DFT results

When the removal of one oxygen atom from an isolated WO₂F₂ molecule to leave WOF₂ is calculated with PBE0-D3(BJ)//ωB97X-D3(BJ) (remark: not checked against measurements), the BDE at 0 K is 7.05 eV. We ran r²SCAN+rVV10 on an inhibitor layer of 1-octanethiol (bound by OctSH → C8H17S* + ½ H2) on clean Ru(0001) surface (1.57 nm² cell, 0.6 molecules per nm²) and found that its mean interatomic distance of the S-Ru bonds to the surface is 2.30 Å, its mean q_B of the largest adsorbed fragment of each molecule is -0.32 e and its μ_cell(inhibited) − μ_cell(uninhibited), positive for the positive end outward is 0.88 e Å. When one K atom on a free-standing 1H-TaS₂ monolayer with a top-bottom S vacancy pair at the closest possible separation (at the transition state for passing through) is calculated with rev-vdW-DF2, the E_def of the sheet is 2.95 eV. We ran r²SCAN on r²SCAN+rVV10 geometries on a C atom (bonded to 2 H and 2 C; C-C 1.52 Å) of gaseous butanol (BuOH) (isolated molecule) and found that its ground-state Bader charge of C is 0.11 e and its atoms-in-molecules (AIM) charge on C with the core vacancy present and its charge counted is -1.06 e. When the Pd interstitial in diamond cubic Si (No. 227) is calculated with r2SCAN (remark: may be far off, from a poor partition), the net atomic charge of Pd from Bader analysis, defect charge state 0 is -0.42 e. When substitutional W on the Ru site at the Σ3 (112)[11̄0] symmetric tilt grain boundary of CsCl-type RuAl (one solute atom per 0.87 nm²) is calculated with RPBE (remark: not checked against measurements), the ΔW_sep per solute atom (Rice-Wang), solute at the most stable site of either fracture surface, negative for embrittlement is -0.60 eV. When an O atom (bonded to 2 In and 1 Ga; 2.53 Å from the defect) at an O vacancy (charge +2; the missing O was bonded to 1 Ga and 2 Zn; nearest metals Zn at 2.0 Å, Zn at 2.0 Å, Ga at 2.6 Å, Ga at 2.9 Å and In at 3.7 Å) in a-InGaZnO₄ is calculated with r2SCAN (remark: not checked against measurements; a learned potential made the glass; includes a lasting rearrangement of the glass; without the cell's charged background, about 0.2 eV higher per unit of positive charge; with the core hole its sign may differ), the initial-state O 1s core-level shift (CLS) from the mean O binding energy in the defect-free film is 0.44 eV and the change in the atom's initial-state O 1s binding energy on introducing the defect is 0.32 eV. When the tetragonal (P42/nmc) phase of Hf₀.₅Zr₀.₅O₂ doped with Y on 12.5% of cation sites, with 3.12% of the O sites vacant for charge compensation (clamped to the polar phase's (001) plane at -2% biaxial strain, in its own lowest orientation, one quasi-random Hf14Zr14Y4O62 cell) is calculated with r²SCAN+rVV10 (remark: not checked against measurements), the mean high-frequency relative permittivity is 4.79. We ran B2GP-PLYP-D3(BJ)//ωB97X-D3(BJ) on the gas-phase dissociative electron attachment e⁻ + B(OMe)3 → B(OMe)2⁻ + OCH3 (remark: not checked against measurements) and found that its thermochemical threshold at 0 K is 5.38 eV. When Ir thermal ALD on Ir(111) with IrH(PF₃)₄ as the precursor and N₂O as the co-reactant (doses: 10 Pa for 2 s then 100 Pa for 10 s, with 5 s purges) is calculated with a mean-field microkinetic model on optB88-vdW//rev-vdW-DF2 (worse than guessing on published processes) (remark: this model missed its lab check; near this end, the outcome rests on a by-product's vapour pressure, which is very unsure), the T_max of the ALD window (temperature scan from 50 to 400 °C) is 375 °C. When a single Br atom on freestanding graphene with a pore formed by removing one C₆ ring and replacing the 6 edge atoms with O is calculated with transition-state theory on RPBE-D3(0) on r²SCAN+rVV10 geometries (remark: not checked against measurements; the atom probably desorbs more easily than it passes; rough, by a factor of ten or more; no tunnelling), the log10 of the jump frequency in s⁻¹ from the landing site over the through-membrane barrier at 25 °C is -15.1 and the log10 of the jump frequency in s⁻¹ from the landing site over the through-membrane barrier at 400 °C is -0.2. We ran PBEsol on HSE06 geometries on the N interstitial in β-Ga₂O₃ (charge 0, spin 1/2, about C1 symmetry, nucleus: Ga with 1 N at 1.94 Å and 5 O at 1.95 to 2.15 Å, 1.94 Å from the atom with the most spin) (remark: the isotropic part lacks core polarization) and found that its ⁶⁹Ga isotropic hyperfine coupling is -105 MHz and its Ga-69 dipolar hyperfine constant A_dip (A∥ = A_iso + 2A_dip) is 1.96 MHz. When the etch step (*O)2SiF2 + H2S(g) → (*O)SiF2(SH) + *OH (H2S breaking the Si-O back bond; once the site has reacted with 1 HF) on α-cristobalite SiO₂ cut along the (101) plane and hydroxylated to 4.9 Q³ Si–OH groups per nm² (1.63 nm² cell) is calculated with r²SCAN+rVV10, the ZPE(TS) − ZPE(adsorbed reactant) is -0.07 eV, the zero-point vibrational energy (ZPVE) contribution to the transition state energy relative to isolated reactants is -0.01 eV, the ΔZPE for reactant adsorption is 0.06 eV and the change in zero-point energy from the separated reactants to the product is 0.13 eV. We ran transition-state theory on rev-vdW-DF2//r²SCAN+rVV10 on the reaction [C5H4N]* + HfCp(NMe2)3 → NMe2* + [C5H4N]Hf(C5H5)(NMe2)2* (HfCp(NMe2)3 = (cyclopentadienyl)tris(dimethylamido)hafnium) at a full inhibitor layer of pyridine (bound by pyridine → C5H4N* + ½ H2; 4.7 per nm²), less one molecule per cell, on bare W(110) (1.48 nm² cell, gas at 10 Pa) (remark: not checked against measurements; a structure isn't fully relaxed; from a constrained structure, not a true saddle; the final products' energy is unknown; with estimated vibrations) and found that its log10(net TOF / s⁻¹) at 150 °C, without competing reactions is -29.8, its log10(net TOF / s⁻¹) at 250 °C, without competing reactions is -25.5 and its log10(net TOF / s⁻¹) at 350 °C, without competing reactions is -22.5. When the reaction Mo(CH3NCH2)(N(CH3)2)* → Mo(N(CH3)2)* + CH3NCH2* on Mo(111) is calculated with r²SCAN+rVV10//rev-vdW-DF2 (remark: the same calculation in rev-vdW-DF2 missed its lab check), the barrier height from the adsorbed reactant to the transition state is 0.69 eV. When the second transition state in the aqueous cleavage of the Si-Br bond of SiH(SiH3)2-Br (a cluster model of silicon after a halogen's etch) by acid hydrolysis with H3O⁺ (3 further explicit waters, etchant at 1 mol/L, associative path; at this point: Si-Br breaks and H transfer) is calculated with B3LYP-D4/C-PCM, the Si–Br_LG distance (LG: leaving group) is 3.045 Å and the imag. freq. (abs. value) is 541 cm-1.